When copper diphosphide (#14) is calculated with r²SCAN, the highest infrared-active longitudinal optical mode frequency is 469 cm⁻¹.

We ran r²SCAN on Ba2Mg2As2O (C2/m) and found that its highest infrared-active longitudinal optical mode frequency is 603 cm⁻¹.